TPSS run on Mg2 Ni1 O2 S2 in Cmmm, orthorhombic (remark: doubtful: it includes the strain energy of another functional's geometry) finished: energy of mixing from Mg2NiO4 and Mg2NiS4 in the Cmmm structure = 167.0 meV/atom
TPSS run on Mg2 Ni1 O1 S3 in Amm2, orthorhombic (remark: doubtful: it includes the strain energy of another functional's geometry) finished: energy of mixing from Mg2NiO4 and Mg2NiS4 in the Cmmm structure = 89.09 meV/atom